Task: estimate the r2SCAN result for MgSn$_{2}$GeO$_{4}$ [Pm, monoclinic] (remark: doubtful: it includes the strain energy of another functional's geometry).
Answer: alloy formation enthalpy from the Amm2 parent compounds MgSn$_{3}$O$_{4}$ and MgGe$_{3}$O$_{4}$ 8.951 meV per atom

Q: What does HSE06 give for the (010) surface of Ga$_{3}$AlS$_{6}$ [Cm, monoclinic] (7.3 Å slab) (remark: doubtful: the cells may differ in a second way, such as a distortion that only some of them made, so their differences needn't come from the stated change)?
A: The calculated electronic band gap is 2.56 eV.

Q: What does optB88-vdW give for the (010) surface of hafnium titanate (HfTiO$_{4}$) [Pc, monoclinic] (5.3 Å slab)?
A: The calculated smallest direct gap is 3.822 eV.

Task: estimate the PBE result for the (010) surface of ZrHfO$_{4}$ [P2$_{1}$/m, monoclinic] (5.2 Å slab) (remark: doubtful: it includes the strain energy of another functional's geometry).
Answer: surface energy per unit area 1.61 J/m^2

Q: What does MACE-MPA-0 (machine-learned potential) give for CdZnAl$_{3}$GaO$_{8}$ [P$\bar{1}$, triclinic]?
A: The ΔH$_{f}$ is -2.32 eV atom⁻¹.

Q: What does PBEsol give for ZrTaN$_{2}$ [P$\bar{6}$m2, hexagonal]?
A: The electronic density of states near the Fermi level (within about 0.4 eV) is 0.360 states/eV per atom.

Task: estimate the PET-OMat-S (machine-learned potential) result for the (100) surface of ZrTiSi$_{2}$ [Pmn2$_{1}$, orthorhombic] (7.5 Å slab).
Answer: surface energy per unit area 1.81 J/m^2

Q: What does PBEsol give for Ge$_{3}$Si$_{12}$P [P1, triclinic] (pair in the close arrangement) (remark: doubtful)?
A: The pair interaction energy (negative = attractive) is 0.464 eV.

Task: estimate the PBE result for neutral $\mathrm{V_{Sc}}$ in L12 ScPt$_{3}$ (simulation box of 32 atoms).
Answer: electronic density of states near the Fermi level (within about 0.4 eV) 0.740 states/eV per atom

Task: estimate the LDA result for a (110) film of Si2N2O (about 14 Å thick).
Answer: ionization potential (IP) 6.96 eV

Q: What does r2SCAN give for neutral $\mathrm{As_{B}}$ in cristobalite-type boron arsenate (simulation box of 30 atoms)?
A: The mean radial displacement of the defect's first coordination shell (positive outward) is 0.293 Å and the maximum host-atom displacement Δr$_{max}$ is 0.788 Å.

Q: What does optB88-vdW give for neutral $\mathrm{H_{i}}$ in TiTaAl$_{4}$ [Amm2, orthorhombic] (simulation box of 36 atoms)?
A: The electronic density of states near the Fermi level (within about 0.4 eV) is 0.438 states/eV per atom.

Task: estimate the vdW-DF result for MnZnCl$_{4}$ [C2/m, monoclinic] (remark: doubtful).
Answer: m$_{e}$* 2.47 m_0

Q: What does r2SCAN give for the (100) surface of PtPdGeSi [Pmn2$_{1}$, orthorhombic] (3.6 Å slab) (remark: doubtful)?
A: The workfunction is 4.95 eV.

Task: estimate the PBEsol result for neutral $\mathrm{Mo_{Ti}}$ in TiMoNi$_{4}$ [F$\bar{4}$3m, cubic] (simulation box of 24 atoms).
Answer: electronic density of states near the Fermi level (within about 0.4 eV) 1.390 states/eV per atom, spin polarization P close to the Fermi level -0.78 % and maximum local spin moment 0.167 Bohr magnetons

Q: What does PBE0@PBE give for Mg2ZnO3 [C2/m] (under -1% of biaxial strain in the (11-20) plane ({110} on the underlying cubic axes))?
A: The calculated max. energy gap near E$_{F}$ is 5.795 eV and the calculated E$_{gap}$ (HOMO-LUMO) is 5.795 eV.

Q: What does HSE06 give for an ultrathin sheet of trigonal antimony(III) iodide (2-layer-thick film)?
A: The ionization potential (IP) is 6.54 eV.

Task: estimate the PBEsol result for Sc4InGa3N8 [P2/m] (remark: doubtful).
Answer: hole effective mass (harmonic mean over directions) 0.287 m_0

Q: What does revPBE give for the (100) surface of dipotassium trisulfide (K$_{2}$S$_{3}$) [Cmc2$_{1}$, orthorhombic] (3.6 Å slab)?
A: The ionization potential (IP) is 4.58 eV.

Task: estimate the PBEsol result for the (110) surface of Ta2V [I4/mmm] (6.7 Å film).
Answer: workfunction 4.81 eV

Q: What does PBE give for the (110) surface of Fe2PtPd [Pmmm] (4.3 Å film) (remark: doubtful: it includes the strain energy of another functional's geometry)?
A: The surface energy per unit area is 1.81 J/m^2.

Task: estimate the PET-OMAD-S (machine-learned potential) result for beta-AlGaO$_{3}$.
Answer: average volume per atom 10.1 Å³/atom

Task: estimate the PBE result for the (100) surface of LaCuSbO [P4/nmm, tetragonal] (4.1 Å slab).
Answer: electronic density of states near the Fermi level (within about 0.2 eV) 0.781 states/eV per atom

Task: estimate the r2SCAN result for the (11$\bar{2}$0) surface of In$_{2}$PSb [R3m, rhombohedral] (6.6 Å slab).
Answer: calculated electronic band gap 0.50 eV